{"compound": "GaF3(01-12) at its fivefold site", "system": "reaction Ga* + F* + HI(g) → GaI* + HF(g) at a top Ga atom (originally bonded to 5 F), 2.01 nm² cell", "method": "HSE06-D3(BJ)//r2SCAN+rVV10", "remark": "not checked against measurements; a state may be metastable", "ΔE_rxn for the ligand-uptake step [eV]": -0.49}
{"compound": "fluorinated (-111)-oriented slab of monoclinic ZrO2 with 18.0 × 10¹⁴ fluorine atoms per cm²", "system": "reaction ZrCl3* + F* + HCl(g) → ZrCl4* + HF(g) at a top Zr atom (originally bonded to already come out onto the surface, 6.4 Å from its site, and has 6 F), reconstructed surface, 1.33 nm² cell", "method": "HSE06-D3(BJ)//r2SCAN+rVV10", "remark": "not checked against measurements; a state may be metastable; the surface has many rebuilt forms, and lower ones may exist; the surface is metastable, as it has a lower form", "ΔE_rxn for the ligand-uptake step [eV]": 0.36}
{"compound": "bare wurtzite ZnO(10-10)", "system": "reaction Zn* + Hdmae(g) → Zn(dmae)* + H* (on O) (dmae = 2-dimethylaminoethoxide) at a top Zn atom (originally bonded to 3 O), 1.34 nm² cell", "method": "RPBE//r2SCAN+rVV10", "remark": "not checked against measurements", "ΔE_rxn for the ligand-uptake step [eV]": -0.85}
{"compound": "β-ZrF4(100)", "system": "reaction ZrH2* + F* + H2(g) → ZrH3* + HF(g) at a top Zr atom (originally bonded to 6 F), 1.54 nm² cell", "method": "RPBE//r2SCAN+rVV10", "remark": "not checked against measurements", "ΔE_rxn for the ligand-uptake step [eV]": 2.19}